We ran PET-OMAD-S (machine-learned potential) on KYIn2I6 in R3 and found that its formation energy is -1.15 eV/atom.